## gaseous SeMe(NiPr2), name: (diisopropylamido)(methyl)selenium
ωB97X-D3(BJ) results
net atomic charge of selenium in the Hirshfeld scheme: 0.08 e
methyl ligand charge (Hirshfeld): 0.00 e
Hirshfeld charge on the diisopropylamido ligand: -0.08 e